1. WHfO4 [Pc, No. 7], +1.2% shear, axes [001] and [010]: SevenNet-0 (machine-learned potential) energy relative to the unstrained cell 0.129 meV/atom, shear stress 0.349 GPa